First-principles data

| Compound | Symmetry | Case | Functional | Remark | Result |
|---|---|---|---|---|---|
| Ca2PtAs2 | No. 12 | - | PBEsol | - | E_form -1.00 eV per atom |
| VMoO5 | No. 85 | molybdenum-site tantalum (Ta(Mo)), on 1 of 4 sublattice sites | OFR2 | doubtful: it includes the strain energy of another functional's geometry | substitution energy -2.41 eV |
| Mo2CoB2 | No. 71 | - | MACE-MPA-0 (machine-learned potential) | - | volume per atom 10.3 Å³ per atom |
| RuIr3O8 | R-3 | neutral O vacancy (next to 2 Ir and 1 Ru), 24-atom cell | vdW-DF2 | doubtful: the average over energy may be far from the value at the Fermi level itself, and can even change the other way | electronic DOS in a window of about ±0.4 eV centered on the Fermi energy 0.635 states/eV per atom |
| (001) LuBiO4 surface | No. 13 | 10.8-Å-thick slab | HISS | - | calculated VBM–CBM gap 3.12 eV |
| GaAl3As2Sb2 | P-4m2 | neutral Sb-on-Ga antisite, 32-atom cell | PBEsol | doubtful | net spin magnetization integrated over the cell 0.234 Bohr magnetons; max. atomic spin moment ms 0.022 Bohr magnetons |
| Cs2ThH2S4 | P-1 | (110) surface, 13.1 Å film | r2SCAN+SOC | doubtful: it includes the strain energy of another functional's geometry | surface formation energy 0.36 J/m² |
| Ba2WO5 | No. 62 | tungsten-site antimony (SbW), on 1 of 4 sublattice sites | r2SCAN+rVV10 | - | net spin magnetization integrated over the cell 1 Bohr magnetons; max. atomic spin moment ms 0.248 Bohr magnetons |
| (001) YbCoO3 surface | No. 62 | 10.0-Å-thick slab | PBEsol | - | surface formation energy 1.76 J/m² |
| (11-20) MoGeO2 surface | No. 166 | 8.4-Å-thick slab | BLYP | - | electronic DOS in a window of about ±0.2 eV centered on the Fermi energy 0.307 states/eV per atom |
| (100) Cu8Si surface | No. 139 | 15.0-Å-thick slab | LDA | doubtful: it includes the strain energy of another functional's geometry | surface formation energy 2.31 J/m² |
| MnFe2Ga | No. 71 | - | PBEsol+DMFT | - | largest lasting magnetic moment of any d shell in the paramagnetic regime 1.867 Bohr magnetons; maximum instantaneous local moment of a d shell 2.616 Bohr magnetons |
| VW3N4 | Pmm2 | Mo substituting for W (site 1 of 3), 1 in 12 | TASK | - | electronic DOS in a window of about ±0.4 eV centered on the Fermi energy 0.490 states/eV per atom |
| YRhPdZn | F-43m | (110) surface, 4.5 Å film | r2SCAN | - | surface formation energy 1.05 J/m² |
| 1T-ZrTe2 | No. 164 | zirconium-site lead (PbZr), 25% Pb-doped | optB86b-vdW | - | electronic DOS in a window of about ±0.4 eV centered on the Fermi energy 0.541 states/eV per atom |
| Ti3Pt2PdZn2Al | No. 38 | - | r2SCAN | - | unit-cell edge length a 2.823 angstrom; cell length b 12.89 angstrom; lattice parameter c 7.419 angstrom; calculated density 9.813 g cm⁻³; average nearest-neighbour interatomic distance 2.639 angstrom; minimum interatomic distance 2.552 angstrom |